First-principles data

r²SCAN gives cementite (Fe3C) [Pnma] a net magnetic moment μ of 1.74 μ_B/atom. In the lab, it shows a saturation moment per atom of 1.2 μB (cementite, 291 K, average per Fe atom at 18 C).
MS2 gives L12 Fe3Pt [Pm-3m] a net magnetic moment μ of 2.18 μ_B/atom. In the lab, it shows a saturation moment per atom of 2.2 μB (Cu3Au (L1_2) type, ordered, extrapolated to 0 K, magnetization).